Formula; Symmetry; System; Theory; Remark; Result
CoPt2; I41/amd; -; r2SCAN+rVV10; -; "electronic DOS in a window of about ±0.4 eV centered on the Fermi energy 0.797 states/eV per atom; spin polarization near the Fermi level -40.69 %; largest on-site spin moment 2.283 μB"
Hg2Zn6S5Se3; R3m; As atom occupying a Se lattice site (site 1 of 3), 1 of 9 replaced; GGA-PBEsol; doubtful; "total magnetization of the cell 0.247 μB; largest on-site spin moment 0.051 μB"
MgZnSSe; P6_3mc; (10-10) slab, 10.4 Å thin film; N12-SX; -; calculated bandgap 2.96 eV
MnIr8; I4/mmm; neutral interstitial N, 27-atom supercell; PBEsol+DMFT; -; "max. long-lived d moment (PM state) 1.410 μB; largest equal-time local magnetic moment of any d shell 2.513 μB"
Mn6FeCo5; Immm; (001) slab, 17.8 Å thin film; GGA-PBEsol; -; specific surface energy 2.79 J/m2
In6GaTe6Se; Cm; -; mBEEF; -; electronic DOS in a window of about ±0.4 eV centered on the Fermi energy 0.416 states/eV per atom
Ti5Co4Al; P4/mmm; (101) slab, 5.7 Å thin film; GGA-PBEsol; -; specific surface energy 2.51 J/m2
Sc4IrCo2; R-3m; Zn atom occupying a Co lattice site, 1 of 8 replaced; PET-OMat-S (machine-learned potential); -; substitution energy -0.15 eV